DFT results

Q: What does LDA give for the (0001) surface of Mg3V2O8 (R-3m) (13.7 Å film)?
A: The computed smallest direct gap is 1.583 eV.
Experimentally, bulk Mg3V2O8 (Cmce) has an optical gap of 3.85 eV (fundamental absorption boundary, optical absorption).